| Crystal | Space group | Functional | Result |
|---|---|---|---|
| Zr4Ru2In5 | P2/m | r2SCAN | field gradient Vzz (Ru) 8.86 ×10²¹ V/m²; field gradient's asymmetry (Ru) 0.26; quadrupole coupling size (Ru) 98.6 MHz; highest NQR line (Ru) 29.2 MHz |
| tetragonal La2Pd4AgAl3 | P-4m2 | r2SCAN | field gradient Vzz (La) -4.94 ×10²¹ V/m²; field gradient's asymmetry (La) 0.67; quadrupole coupling size (La) 24.6 MHz; highest NQR line (La) 5.02 MHz; field gradient Vzz (Ag) 4.14 ×10²¹ V/m²; field gradient's asymmetry (Ag) 0.00 |
| triclinic CsAg5Cl8 | P-1 | r²SCAN+rVV10 | field gradient Vzz (Cs) 8.44 ×10²¹ V/m²; field gradient's asymmetry (Cs) 0.45; quadrupole coupling size (Cs) 0.700 MHz; highest NQR line (Cs) 0.147 MHz |
| tetragonal Ru2IrGa3 | P4/mmm | r2SCAN | field gradient Vzz (Ru) 0.90 ×10²¹ V/m²; field gradient's asymmetry (Ru) 0.00; quadrupole coupling size (Ru) 10.0 MHz; highest NQR line (Ru) 3.00 MHz |